Computed values

gas-phase dissociation n-C5H12 → nPr + C2H5, parent molecule: pentane
functional: PBE0-D3(BJ)//ωB97X-D3(BJ)
remark: not checked against measurements
bond dissociation energy (BDE) at 0 K: 3.57 eV

the reaction Al(CH3)2F* → Al(CH3)F* + CH3* on Al-terminated γ-TiAl(110)
functional: RPBE//rev-vdW-DF2
remark: this method puts whole depositions too far uphill
energy change of the surface reaction, each species adsorbed on its own: -0.09 eV

clean TiN(100), reaction PhCOOH → C7H5O2* + H* (by O-H scission, with the H going to the surface's N; PhCOOH = benzoic acid), 1.16 nm² surface unit cell, gas-phase pressure of 10 Pa
functional: transition-state theory on rev-vdW-DF2//r2SCAN+rVV10
remark: this method missed its lab check on sticking probabilities; a structure isn't fully relaxed; the path was followed in a higher electronic state; the product can fall back, so it assumes a further step that takes 1 s
log10 of net reaction events per site per second at 150 °C, disregarding competing reactions: 4.1
log10 of net reaction events per site per second at 250 °C, disregarding competing reactions: 2.7
log10 of net reaction events per site per second at 350 °C, disregarding competing reactions: 0.1
log10 of net reaction events per site per second at 450 °C, disregarding competing reactions: -1.9

amorphous In-Ga oxide (In:Ga = 1:5), Ga atom (with a share of the trapped electrons; neighbours O at 1.88, 1.97 and 2.02 Å; H at 1.71 Å; nearest metal In at 2.59 Å; 1.71 Å from the defect) at an O vacancy holding one H (charge -1; as H on metal; the missing O was bonded to 3 Ga; nearest metals Ga at 1.8 Å, Ga at 1.9 Å, Ga at 2.2 Å, Ga at 3.3 Å and Ga at 3.9 Å)
functional: HSE06 on r2SCAN geometries
remark: such values missed their lab check; a learned potential made the glass; metals trap two of the electrons, and in HSE06 such forms are almost never as stable as charge +1
⁷¹Ga C_Q: 16.8 MHz
η (EFG): 0.64

gaseous Mo(NtBu)2Me, name: bis(tert-butylimido)(methyl)molybdenum
functional: B2GP-PLYP-D3(BJ)//ωB97X-D3(BJ)
remark: not checked against measurements; a ground state's spin is unsure; spin-contaminated
vertical detachment energy (VDE) of the anion: 1.36 eV

B1 HfC
functional: RPBE + Boltzmann transport with electron-phonon scattering
remark: the same calculation in r2SCAN missed its lab check on Hall coefficients for a constant mean free path
normal Hall coefficient at 295 K (low field, negative for n-type conduction): 2.88 ×10⁻¹⁰ m³/C
Hall mobility limited by electron-phonon scattering at T = 295 K: 21 cm2/V·s

cyclo[CH(SiCl3)CHCHCHCH](ads) → C5H5(ads) + SiCl3(ads) over Si-terminated TaSi2 (10-12)
functional: harmonic transition-state theory on r2SCAN+rVV10//rev-vdW-DF2
remark: the same calculation in rev-vdW-DF2 missed its lab check on barriers
log10 of the forward rate constant in s⁻¹ at 200 °C: -5.1
log10 of the forward rate constant in s⁻¹ at 300 °C: -1.8
log10 of the forward rate constant in s⁻¹ at 400 °C: 0.5
lg(k_rev/s⁻¹) at 300 °C, site-normalised, unit coverages: -4.8
log₁₀ of the surface reaction probability per collision from the gas phase at 300 °C: -8.5

Al in place of Hf at the 180° domain wall on (010) in polar orthorhombic (Pca21) HfO2, with the tetragonal pattern reversed and the polar layers in register, which is locally Pbca, charge -1, defect at (0, 0, 0) of the non-polar parent's cell, one defect per 53 Å² of wall, wall moving with oxygen staying in its cation tetrahedron
functional: PBEsol on r2SCAN+rVV10 geometries
remark: not checked against measurements; uncorrected for its images' field, which can attract the wall
energy barrier for the domain wall to step through the defect in the easier direction: 1.630 eV
Ea for the wall step through the defect, harder direction: 1.823 eV
overall DW propagation barrier across the defect site (easier direction): 1.947 eV
overall migration barrier of the domain wall past the defect in the harder direction: 1.947 eV